First-principles data

orthorhombic SiSe2 [No. 72], carriers: electrons, per-atom: 0.1 / DFT-r2SCAN / r2SCAN superconducting Tc for n-type doping of 0.1 electrons/atom 16.2 K / anisotropic Tc at a doping of 0.1 electrons per atom (r2SCAN) 17.7 K / e-ph coupling parameter for 0.1 excess electrons per atom using the r²SCAN functional 1.85 / logarithmic moment ω_log of the r2SCAN Eliashberg spectral function at a doping level of 0.1 e⁻/atom 8.9 meV
Sc2Y2Te3Se2S2 [No. 2] / DFT-r2SCAN / magnetic moment 0.00 μB per atom
AlLiNaBTe4 [No. 82] / B3LYP, of the electrons alone, at long wavelengths / birefringence δ 0.027 / optical refractive index 2.406
CaYTe2 [P4/nmm] / r2SCAN+rVV10 / calculated band-gap energy 0.00 eV